Compound & Symmetry & System & Functional & Minimum optical phonon frequency ω$_{min}$ at the Γ point (imaginary modes negative) [cm⁻¹] \\
\hline
tetragonal GaIr$_2$Zr & I4/mmm, tetragonal & in the TiIr$_2$Ga lattice & DFT-PBEsol & 152.2 \\
trigonal Ba$_2$Rh & P$\bar{3}$m1, trigonal & - & HISS+SOC & 30.74 \\